DFT results

Calculations on BiSeI (space group Pnma) with r2SCAN+rVV10 yield a shear modulus of 10 GPa and a Young's modulus of 25 GPa.
Calculations on TiAsTe (space group Immm) with r²SCAN yield a shear modulus of 70 GPa and a Young's modulus of 165 GPa.
With GGA-PBEsol, we obtain for Ni2ScGe3 (space group I4/mmm) a shear modulus of 54 GPa and a Young's modulus of 142 GPa.
Calculations on BaCaVO9P2 (space group P21/c) with r2SCAN+U yield a shear modulus of 40 GPa and a Young's modulus of 103 GPa.
With r2SCAN+rVV10, we obtain for TiO(SO4)·H2O (space group P212121) a shear modulus of 29 GPa and a Young's modulus of 71 GPa.
With r²SCAN, we obtain for alpha-ZnCl2 a shear modulus of 7 GPa and a Young's modulus of 17 GPa.
Calculations on Co21Ge2B6 (space group Fm-3m) with r²SCAN yield a shear modulus of 89 GPa and a Young's modulus of 236 GPa.
With r²SCAN, we obtain for Cu6Sr2P5 (space group I4/mmm) a shear modulus of 57 GPa and a Young's modulus of 143 GPa.
Calculations on Co2Er3Ge4 (space group C2/m) with r²SCAN yield a shear modulus of 62 GPa and a Young's modulus of 155 GPa.
With r²SCAN, we obtain for GaNaS2 (space group I-42d) a shear modulus of 13 GPa and a Young's modulus of 35 GPa.
With r²SCAN, we obtain for Hf4CO (space group P21/c) a shear modulus of 108 GPa and a Young's modulus of 271 GPa.
With r²SCAN, we obtain for Ni8Co2Li (space group C2/m) a shear modulus of 93 GPa and a Young's modulus of 238 GPa.
Calculations on Li2KAs (space group Pmmn) with r²SCAN yield a shear modulus of 14 GPa and a Young's modulus of 35 GPa.
With r²SCAN, we obtain for RuMoNb2 (space group Fm-3m) a shear modulus of 106 GPa and a Young's modulus of 276 GPa.
Calculations on SrP (space group P-62m) with r2SCAN+rVV10 yield a shear modulus of 30 GPa and a Young's modulus of 75 GPa.
Calculations on CrB4 (space group Im-3m) with r²SCAN yield a shear modulus of 143 GPa and a Young's modulus of 350 GPa.
With r²SCAN, we obtain for Os4TaTi5 (space group P4/mmm) a shear modulus of 123 GPa and a Young's modulus of 313 GPa.
With r2SCAN+rVV10, we obtain for Heusler GaPd2Sc a shear modulus of 38 GPa and a Young's modulus of 106 GPa.
Calculations on CrCl2F (space group C2/m) with r2SCAN+rVV10 yield a shear modulus of 10 GPa and a Young's modulus of 27 GPa.
With r²SCAN, we obtain for ZnIrHf (space group Pnma) a shear modulus of 39 GPa and a Young's modulus of 110 GPa.
With r2SCAN+rVV10, we obtain for Al2ZnGeN4 (space group I-42m) a shear modulus of 116 GPa and a Young's modulus of 293 GPa.
With r2SCAN+rVV10, we obtain for Sc2Se3 (space group Fddd) a shear modulus of 37 GPa and a Young's modulus of 91 GPa.
With r²SCAN, we obtain for Mg2Te3O8 (space group C2/c) a shear modulus of 35 GPa and a Young's modulus of 86 GPa.
With r2SCAN+U+rVV10, we obtain for Mn5Te4O12Cl2 (space group P21/c) a shear modulus of 23 GPa and a Young's modulus of 58 GPa.
Calculations on NbW4 (space group C2/m) with r2SCAN+rVV10 yield a shear modulus of 137.1 GPa and a Young's modulus of 356 GPa.
With r²SCAN, we obtain for Ti2ZrC3 (space group P-3m1) a shear modulus of 179 GPa and a Young's modulus of 432 GPa.
Calculations on V4RbO8 (space group C2/m) with r2SCAN+U yield a shear modulus of 64 GPa and a Young's modulus of 168 GPa.
Calculations on TcLa2N3 (space group Immm) with r²SCAN yield a shear modulus of 86 GPa and a Young's modulus of 219.3 GPa.
With r2SCAN+rVV10, we obtain for In3ScS6 (space group R3) a shear modulus of 30 GPa and a Young's modulus of 81 GPa.
With r²SCAN, we obtain for Sc5Se2 (space group C2/c) a shear modulus of 26 GPa and a Young's modulus of 69 GPa.
With r2SCAN+rVV10, we obtain for Ca2ZrO4 (space group Pbam) a shear modulus of 75 GPa and a Young's modulus of 191 GPa.
Calculations on Mn2LaSi2 (space group I4/mmm) with GGA-PBEsol yield a shear modulus of 64 GPa and a Young's modulus of 164 GPa.